Formula & System & Functional & Remark & Result \\
\hline
methylated amorphous SiO2 (a model of SiOCH), with 2.8 Si-CH3 and 1.4 OH per nm², carrying the product of O-H* + Ru(C6H6)(chd) → O-Ru(C6H6)(chd·H)* & reaction Ru(C6H6)(chd·H)* + H2 → Ru(chd·H)(H2)* + C6H6 (with further changes of bonds), A = 1.45 nm², P = 10 Pa & transition-state theory on optB88-vdW//r2SCAN+rVV10 & not checked against measurements; a lower path may exist; one patch of a glass that a learned potential made; other bonds change too; the slab may have a lower form & log10 of the net rate per site in s⁻¹, ignoring competing reactions (150 °C) -8.8; log10 of the net rate per site in s⁻¹, ignoring competing reactions (250 °C) -6.2; log10 of the net rate per site in s⁻¹, ignoring competing reactions (350 °C) -4.5; log10 of the net rate per site in s⁻¹, ignoring competing reactions (450 °C) -3.3 \\
one Ni atom filling a monovacancy 2.2 Å beneath the W(110) surface & - & rev-vdW-DF2 & this method missed its lab check on pure metals & substitution energy (Ni taken from ferromagnetic solid Ni, W returned to solid W) 0.94 eV; segregation energy (from the like site 4.4 Å deep, negative if this site is favored) -0.13 eV \\
hydroxylated monoclinic HfO2(-111), with 2.3 terminal OH and 2.3 bridging OH per nm² & band of the torsion of CH3 bonded to N (mixed with the skeletal bend at Si bonded to two C, N and O; the higher in wavenumber of 2 such; one mode per cell) at the reacting site after the step O-H* + SiMe2(NMe2)2 → O-SiMe2(NMe2)* + HNMe2, 1.3 nm² cell & rev-vdW-DF2 & not checked against measurements; the product may have lower forms & infrared intensity (per cell, field normal to the surface) 0.0 km/mol \\
polar orthorhombic (Pca21) Hf0.5Zr0.5O2 with Mg on 3.12% of the cation sites and compensating vacancies on 1.56% of the O sites & (001) film at 0% biaxial strain, one quasi-random Zr16Hf15MgO63 cell & PBEsol & not checked against measurements & lattice constant a 5.234 Å; lattice constant b 5.033 Å; lattice constant c 5.068 Å \\
the gas-phase dissociation AsOCl2 → AsOCl + Cl & - & B2GP-PLYP-D3(BJ)//ωB97X-D3(BJ) & not checked against measurements & bond dissociation energy at 0 K 1.03 eV \\
amorphous WO3 with 4.1 OH per nm² (a model of tungsten's native oxide) & tetrakis(dimethylamido)hafnium adsorbed on a full inhibitor layer of acetic acid (bound by AcOH + OH* → C2H3O2* + H2O; 3.4 per nm²), 1.46 nm² cell, gas at 10 Pa & transition-state theory on HSE06-D3(BJ)//r2SCAN+rVV10 & not checked against measurements; its electronic state is in doubt; may be too low, as electrons probably enter the slab's coarsely sampled conduction band; one patch of a glass that a learned potential made; with estimated vibrations & log10 of the equilibrium fractional coverage by the intact molecule, ignoring reactions (250 °C) -8.9 \\
Si(001)-(2×1)-H surface & reaction H* + H* → H2(g) (recombinative desorption) at neighbouring atoms of two dimers in one row (Si-H and C-H), 2.36 nm² supercell & transition-state theory on RPBE//r2SCAN+rVV10 & r2SCAN+rVV10 missed its lab check on barriers & log10 of the rate constant of crossing the barrier in s⁻¹ (400 °C) -7.6; log10 of the rate constant of crossing the barrier in s⁻¹ (600 °C) -2.7; log10 of the rate constant of crossing the barrier in s⁻¹ (800 °C) 0.3; log10 of the rate constant of crossing the barrier in s⁻¹ (1000 °C) 2.5 \\
the gas-phase ion-pair formation e⁻ + TiCp2Me2 → TiCp2Me⁺ + CH3⁻ + e⁻ & - & r2SCAN-D4//ωB97X-D3(BJ) & not checked against measurements & thermochemical threshold energy at 0 K 7.98 eV \\